gaseous Ti(OtBu)3, name: tris(tert-butoxo)titanium
functional: G0W0@ωB97X-D3(BJ)//ωB97X-D3(BJ)
remark: not checked against measurements
ionisation energy of occupied level 7, counted from the highest, degenerate levels grouped: 13.0 eV
ionisation energy of occupied level 8, counted from the highest, degenerate levels grouped: 13.1 eV
ionisation energy of occupied level 9, counted from the highest, degenerate levels grouped: 13.3 eV
ionisation energy of occupied level 10, counted from the highest, degenerate levels grouped: 13.9 eV
ionisation energy of occupied level 11, counted from the highest, degenerate levels grouped: 15.3 eV
ionisation energy of occupied level 12, counted from the highest, degenerate levels grouped: 15.7 eV

thermal ALD cycle W(C6H6)2/purge/O3/purge/H2/purge for W growth on W(110), doses: 10 Pa for 2 s then 100 Pa for 10 s then 100 Pa for 10 s, with 5 s purges
functional: a mean-field microkinetic model on RPBE//rev-vdW-DF2 (worse than guessing on published processes)
remark: this model missed its lab check; the model has no sink for the precursor's carbon, so any that stays limits growth; saturation is unsure, as dense layers rebuild the surface; no growth of W, with solid WO3 favoured; that may be false, as this functional puts deposition too far uphill
net number of W atoms deposited per unit area per cycle at 100 °C: 0.00 atoms/nm²

Ni72Al18O10 (amorphous), quenched melt, moments initialised ferromagnetically, phonons neglected
functional: LDA + Kubo-Greenwood on PBEsol geometries
remark: the same calculation in PBEsol missed its lab check on glasses; its elements have begun to separate, so it may depend on the cell's size; a learned potential made the glass
spin-up residual resistivity, up being parallel to the initial moments: 230 μΩ·cm
residual resistivity of one spin channel alone, spin antiparallel to the starting moments: 210 μΩ·cm

wurtzite-structure GaN containing 8.33 at.% lithium and 16.7 at.% titanium relative to total cations, zero stress, one Ga36Ti8Li4N48 special quasirandom structure (SQS)
functional: GGA-PBEsol
remark: the same calculation in r2SCAN+rVV10 missed its lab check
optical dielectric constant normal to the c-axis: 6.43
high-frequency dielectric constant parallel to the c axis: 6.67

silicon, substitutional Ir (Ir_Si), M_tot = 1 μ_B at q = 0, M_tot = 0 μ_B at q = -1
functional: HSE06 + one-dimensional multiphonon theory
remark: from an extrapolated curve; such values missed their lab check badly, and real capture can be far faster
electron trapping cross-section at 300 K, direct multiphonon mechanism, trap charge 0 before capture: 3.9e-15 cm²
electron trapping cross-section at 150 K, direct multiphonon mechanism, trap charge 0 before capture: 6.6e-15 cm²
electron trapping cross-section at 450 K, direct multiphonon mechanism, trap charge 0 before capture: 2.8e-15 cm²
direct multiphonon rate coefficient for electron capture at T = 300 K into the defect with initial charge q = 0: 8.1e-08 cm³/s
local Arrhenius activation energy of the electron-capture cross-section σn at about 300 K, trap charge 0 before capture: -0.02 eV

monoclinic hafnia (P2_1/c, #14), Hf-site La complexed with O-site F (La_Hf–F_O), charge -1, spin 1/2, on the O site with 3 Hf at a mean 2.08 Å, about C1 symmetry, nucleus: F with 2 Hf at 2.12 to 2.20 Å, 1 La at 2.34 Å and 1 O at 2.42 Å, part of the defect, 2.12 Å from the atom with the most spin
functional: PBEsol on HSE06 geometries
remark: this charge is never the stable one
Voronoi atomic spin population ρ: 0.010 electrons

(0001)-oriented β-Si3N4 with 6.0 NH2 and 6.0 NH surface species per nm², band of the antisymmetric Hf-N stretch of NH2 bonded to Hf (mixed with the rock of NH2 bonded to Hf; one mode per cell) at the reacting site after the step N-Hf(NH2)(NEtMe)2* + NH3 → N-Hf(NH2)2(NEtMe)* + HNEtMe (earlier: Hf(NEtMe)4 binds at N-H and loses NEtMe as HNEtMe, then NH3 replaces the grafted group's NEtMe with NH2, releasing HNEtMe), in-plane cell area of 1.5 nm²
functional: GGA-PBEsol
remark: not checked against measurements; the product may have lower forms; less sure, as it couples to atoms that were held; rough, from few k-points
IR intensity per cell summed over both in-plane directions: 72 km/mol

GeO2 on (001)-oriented Ge, Ge atom (bonded to 4 Ge at 2.45 to 2.50 Å; 3.2 Å from the defect's centre; 2.0 Å into the Ge from the interface) at interstitial H (charge +1; 4.1 Å into the Ge from the interface) in a stack
functional: PBEsol ΔSCF on HSE06 geometries
remark: atoms' shifts narrowly missed their lab check; one small model of the interface
binding-energy shift of the Ge 2p photoemission line from its mean position in the defect-free Ge interior: 0.23 eV
initial-state part of ΔEB(Ge 2p) w.r.t. the mean EB of interior sites in the Ge with the defect absent: 0.27 eV
Ge 2p XPS shift, screening part (ref. average peak position inside defect-free germanium): -0.04 eV